Computed values

Br1 Cs1 O3 (space group No. 160) by GGA-PBEsol => calculated minimum direct energy gap 3.870 eV